| compound | case | method | remark | result |
|---|---|---|---|---|
| Si-I | Zn$_{\mathrm{Si}}$–C$_{\mathrm{Si}}$ complex, charge -1, Cs but nearly C3v symmetry, local vibrational mode: the 3rd highest of 3 | PBEsol at r2SCAN's lattice | - | harmonic mode frequency ω (64-site supercell, Brillouin zone sampled at one point) 530 1/cm |
| α-cristobalite SiO2(101) with 4.9 single silanols per nm² | gain peak (mostly the O-H stretch of OH bonded to Si; the higher in wavenumber of 2 such) in the infrared difference spectrum (after less before, reacting groups only, field normal to the surface, 20 cm-1 line width) of the step O-H* + SiH2I2 → O-SiH2I* + HI, 1.6 nm² cell | r2SCAN+rVV10 | such values missed their lab check in r2SCAN+rVV10; the product may have lower forms | harmonic vibrational frequency 3839 1/cm |